DFT results

cubic MoSCl (space group F$\bar{4}$3m) by TASK => TASK-calculated energy separation between the lowest direct gap and the fundamental gap 0.00 eV
cubic GeSi$_{4}$Se$_{6}$ (space group F$\bar{4}$3m) by TASK => TASK-calculated energy separation between the lowest direct gap and the fundamental gap 0.00 eV
orthorhombic RbKPdP$_{2}$ (space group Cmcm) by TASK => TASK-calculated energy separation between the lowest direct gap and the fundamental gap 0.07 eV
rhombohedral ScBr$_{3}$ (space group R$\bar{3}$) by TASK => TASK-calculated energy separation between the lowest direct gap and the fundamental gap 0.16 eV
orthorhombic AlSnF$_{5}$ (space group P2$_{1}$2$_{1}$2$_{1}$) by TASK => TASK-calculated energy separation between the lowest direct gap and the fundamental gap 0.00 eV
CaSiTeO6 (space group P6322) by TASK => TASK-calculated energy separation between the lowest direct gap and the fundamental gap 0.30 eV
rhombohedral Rb$_{4}$BeP$_{2}$ (space group R$\bar{3}$m) by TASK => TASK-calculated energy separation between the lowest direct gap and the fundamental gap 0.15 eV
tetragonal BeGeN$_{2}$ (space group P$\bar{4}$m2) by TASK => TASK-calculated energy separation between the lowest direct gap and the fundamental gap 0.00 eV
rhombohedral InBO$_{2}$ (space group R3c) by TASK => TASK-calculated energy separation between the lowest direct gap and the fundamental gap 0.39 eV
CaCdSiS4 (space group Ama2) by TASK => TASK-calculated energy separation between the lowest direct gap and the fundamental gap 0.43 eV
monoclinic Ca$_{2}$HfSnN$_{4}$ (space group C2/m) by TASK => TASK-calculated energy separation between the lowest direct gap and the fundamental gap 0.38 eV
Ba2Ta2O7 (space group Cmcm) by TASK => TASK-calculated energy separation between the lowest direct gap and the fundamental gap 0.00 eV
orthorhombic Y$_{2}$S$_{3}$ (space group Pnma) by TASK => TASK-calculated energy separation between the lowest direct gap and the fundamental gap 0.05 eV
hexagonal Mg$_{3}$N$_{2}$ (space group P6$_{3}$/mmc) by TASK => TASK-calculated energy separation between the lowest direct gap and the fundamental gap 0.00 eV
tetragonal Ba$_{2}$Zn$_{2}$TiN$_{4}$ (space group P4$_{2}$/mcm) by TASK => TASK-calculated energy separation between the lowest direct gap and the fundamental gap 0.80 eV
InO(NO3) (space group P-1) by TASK => TASK-calculated energy separation between the lowest direct gap and the fundamental gap 0.00 eV
AgCdSbSe4 (space group I-4) by TASK => TASK-calculated energy separation between the lowest direct gap and the fundamental gap 0.00 eV
rhombohedral Ag$_{2}$TaNbO$_{6}$ (space group R3) by TASK => TASK-calculated energy separation between the lowest direct gap and the fundamental gap 0.07 eV
monoclinic Zn$_{4}$SiO$_{6}$ (space group P2$_{1}$) by TASK => TASK-calculated energy separation between the lowest direct gap and the fundamental gap 0.04 eV
tetragonal Ag$_{4}$SO$_{4}$ (space group I$\bar{4}$2m) by TASK => TASK-calculated energy separation between the lowest direct gap and the fundamental gap 0.02 eV
orthorhombic AlHO (space group Cmmm) by TASK => TASK-calculated energy separation between the lowest direct gap and the fundamental gap 0.78 eV
Be5SiAs2Se4 (space group P-4m2) by TASK => TASK-calculated energy separation between the lowest direct gap and the fundamental gap 0.00 eV
monoclinic InAsSe$_{3}$ (space group C2/m) by TASK => TASK-calculated energy separation between the lowest direct gap and the fundamental gap 0.02 eV
rhombohedral GaSiAsSe (space group R3m) by TASK => TASK-calculated energy separation between the lowest direct gap and the fundamental gap 0.96 eV
CdGaAsS (space group Pmm2) by TASK => TASK-calculated energy separation between the lowest direct gap and the fundamental gap 0.00 eV
2H-WSe$_{2}$ by TASK => TASK-calculated energy separation between the lowest direct gap and the fundamental gap 0.36 eV
orthorhombic BeAu$_{2}$SiS$_{4}$ (space group I222) by TASK => TASK-calculated energy separation between the lowest direct gap and the fundamental gap 0.15 eV
hexagonal SnO (space group P6$_{3}$mc) by TASK => TASK-calculated energy separation between the lowest direct gap and the fundamental gap 0.28 eV
orthorhombic Li$_{3}$MgGeP$_{3}$ (space group C222$_{1}$) by TASK => TASK-calculated energy separation between the lowest direct gap and the fundamental gap 0.09 eV
Na2LiCa3Mg3Sb2AsTe3 (space group P31m) by TASK => TASK-calculated energy separation between the lowest direct gap and the fundamental gap 0.36 eV
rhombohedral Y$_{2}$Se$_{3}$ (space group R$\bar{3}$c) by TASK => TASK-calculated energy separation between the lowest direct gap and the fundamental gap 0.25 eV
rhombohedral KAgTa$_{2}$O$_{6}$ (space group R32) by TASK => TASK-calculated energy separation between the lowest direct gap and the fundamental gap 0.02 eV